{"compound": "CuAlTe2", "space_group": "Pm", "method": "r2SCAN+D3(BJ)-ATM+SOC", "volume [Å³ per atom]": 27}
{"compound": "rhombohedral LaAlO3", "space_group": "R-3c, #167", "system": "(0001) in-plane biaxial strain of -4.5%", "method": "DFT-PBEsol", "remark": "without LO-TO splitting", "top optical phonon [cm⁻¹]": 846}
{"compound": "TaNi6Tl", "space_group": "P4/mmm", "method": "DFT-HSE06", "volume [Å³ per atom]": 12}
{"compound": "LiNbO3-type ZnGeO3", "space_group": "R3c", "system": "+5.4% shear strain between [1-100] and [11-20]", "method": "r2SCAN+D3(BJ)", "computed band gap [eV]": 2.4}
{"compound": "BaPbTe2", "space_group": "R3m, #160", "method": "PET-MAD-S 1.6 (machine-learned potential)", "elastic constant C44 [GPa]": 24.02, "Poisson's ratio (Hill average)": 0.273, "longitudinal speed of sound in a polycrystal [km/s]": 3.003, "transverse speed of sound in a polycrystal [km/s]": 1.677, "elastic Debye temperature [K]": 163.8}
{"compound": "In5AlN3As3", "space_group": "P3m1", "method": "DFT-HSE06", "density of states within about 0.4 eV of the Fermi level [states/eV per atom]": 0.072}
{"compound": "LaMnGe", "space_group": "P4/nmm, #129", "method": "DFT-PBEsol", "volume [Å³ per atom]": 20}
{"compound": "HfNbZnIn", "space_group": "P4mm", "method": "DFT-PBEsol", "energy of formation [eV per atom]": -0.1}
{"compound": "Ta3Mo2Rh", "space_group": "P4/mmm, #123", "method": "PET-OMAD-S (machine-learned potential)", "bulk modulus [GPa]": 225}
{"compound": "CsYTe2", "space_group": "P-3m1, #164", "method": "DFT-PBEsol", "energy of formation [eV per atom]": -1.4}
{"compound": "LiScAuAl", "space_group": "F-43m, #216", "method": "DFT-PBEsol", "energy of formation [eV per atom]": -0.7}
{"compound": "MnFePdGa", "space_group": "F-43m", "method": "TM", "density of states within about 0.2 eV of the Fermi level [states/eV per atom]": 0.590, "mean Fermi velocity [10⁵ m/s]": 1.945, "spin polarisation near the Fermi level [%]": 67.47, "largest spin moment on one atom [μB]": 3.118}
{"compound": "Sr6Ir3ZnCd2", "space_group": "Cm, #8", "method": "MACE-MPA-0 (machine-learned potential)", "energy of formation [eV per atom]": -0.2}
{"compound": "BaSrPt2O6", "space_group": "Amm2", "method": "DFT-PBEsol", "energy of formation [eV per atom]": -1.6}
{"compound": "PdRh2Pt", "space_group": "I-4m2", "method": "DFT (LDA)", "remark": "doubtful: it includes the strain energy of another functional's geometry", "energy of formation [eV per atom]": 0.0}
{"compound": "LaSc2RhZn2", "space_group": "I4mm", "method": "SG4", "energy of formation [eV per atom]": -0.4}